First-principles data

ReMo3S3Se2Te3 (space group Cm, no. 8) was studied in r2SCAN+D3(BJ)-ATM (remark: doubtful: it includes the strain energy of another functional's geometry), where its mixing energy relative to Mo4S3Se2Te3 and Re4S3Se2Te3 in the Cm structure equals 12.59 meV per atom.